Simulation summary

rev-vdW-DF2//r2SCAN+rVV10 predicts that initially bare diamond(100), with symmetric dimers (2×1), after adsorbing 1.0 HCl per nm² (surface unit cell of 1.01 nm²) (remark: r2SCAN+rVV10 missed its lab check on level shifts; r2SCAN+rVV10's magnetism here may be an artefact) has a change in vacuum level on surface modification, aligned to the potential in the slab interior of -0.13 eV.

rev-vdW-DF2 gives SiH2Cl/C6H6-covered tetragonal MoSi2(112) (Si-terminated, 1.8 C6H6/nm²) (1.65 nm² surface supercell) an adsorbate net charge from Bader charge analysis of -0.19 e, a ΔWF on adsorption of 0.20 eV and an ω_max of the adsorbate (harmonic) of 2115 cm⁻¹.

RPBE//rev-vdW-DF2 predicts that CO on Co/Si-terminated CoSi(100) at a CO precoverage of 3.4 per nm² (1.17 nm² surface supercell) (remark: the same calculation in rev-vdW-DF2 missed its lab check on clean surfaces) has an adsorbate binding energy (negative = attractive) of -1.71 eV and an E_ads − E_ads(clean surface), positive if weaker of 0.00 eV.

r²SCAN gives a Zn atom (bonded to 4 O at 1.93 to 2.05 Å) in amorphous Ga-Zn oxide (Ga:Zn = 1:2) (defect-free, quenched sample 3) (remark: such values missed their lab check; a learned potential made the glass) a ⁶⁷Zn quadrupolar coupling constant C_Q of 39.9 MHz and a quadrupolar asymmetry parameter ηQ of 0.43.